Computed values

We ran HSE06 + spin-orbit coupling on rhombohedral HgSbAs (R3m, #160) and found that its intrinsic carrier density at room temperature is 6.4e+20 cm^-3, its intrinsic carrier density at 600 K is 6.6e+20 cm^-3 and its intrinsic carrier density at 900 K is 7e+20 cm^-3.
We ran HSE06 + spin-orbit coupling on Ba2YGaTe5 (Cmc21) and found that its intrinsic carrier density at 600 K is 8.8e+15 cm^-3 and its intrinsic carrier density at 900 K is 2.7e+17 cm^-3.
When monoclinic KSb2 (C2/m, #12) is calculated with HSE06 + spin-orbit coupling, the intrinsic carrier density at 600 K is 1.2e+17 cm^-3 and the intrinsic carrier density at 900 K is 1.9e+18 cm^-3.
When orthorhombic Y2S3 (Pnma, #62) is calculated with r²SCAN + spin-orbit coupling (remark: The undoped crystal's own electrons and holes change the coefficient by 10 μV/K or more up to 10¹⁸ per cm³ at 900 K, and the second set's often at heavier doping and lower temperature too. Those values hang on the gap, and on giving electrons and holes the same relaxation time. r2SCAN usually makes a gap too narrow. HSE06 gives these bands a gap of 1.44 eV), the intrinsic carrier density at 600 K is 3.3e+15 cm^-3 and the intrinsic carrier density at 900 K is 1.7e+17 cm^-3.